Calculations on SnSi5P6 in #8 with rVV10 yield a compression modulus of 41 GPa. With rVV10, we obtain for ZrPb2S5Se in #156 a compression modulus of 35 GPa. Calculations on Pd2AuSbSn in #156 with MACE-MPA-0 (machine-learned potential) yield a compression modulus of 97 GPa. Calculations on ScZn2 in #191 with MACE-MPA-0 (machine-learned potential) yield a compression modulus of 73 GPa. Calculations on WCuNi2 in #119 with PBEsol yield a compression modulus of 254 GPa. Calculations on VHfS4 in P-6m2 with rVV10 yield a compression modulus of 44 GPa. With HSE06, we obtain for Y2SiTe in P4/mmm a compression modulus of 69 GPa. With r2SCAN, we obtain for HfWPt4 in #47 a compression modulus of 261 GPa. With PBEsol, we obtain for Al4NP3 in #38 a compression modulus of 98 GPa. With PBEsol, we obtain for Na3Sr3AsSb2 in #189 a compression modulus of 33 GPa. Calculations on CaCo2Si2N in #139 with PBEsol yield a compression modulus of 156 GPa. With PBEsol, we obtain for Y2Sc2Se3S in Pm a compression modulus of 91 GPa.